First-principles data

Mn3Fe4 [Fmm2, no. 42] was studied in WC (remark: doubtful: it includes the strain energy of another functional's geometry), where its formation energy from the elements equals 0.06 eV atom⁻¹.